First-principles data

According to transition-state theory on RPBE with PBEsol's prefactor, Hf/Pd(111) (single adatom, B step, triangular microfacet) (remark: the same calculation in r2SCAN+rVV10 missed its lab check on barriers; the adatom is metastable, as it's lower once it enters or rearranges the surface; the slab's magnetism may be an artefact) has a rate per path of hopping along the step's foot (25 °C) of 1.4e+07 s⁻¹, a rate per path of hopping along the step's foot (100 °C) of 1.4e+08 s⁻¹, a rate per path of hopping along the step's foot (250 °C) of 2.1e+09 s⁻¹ and a rate per path of hopping along the step's foot (400 °C) of 9.1e+09 s⁻¹.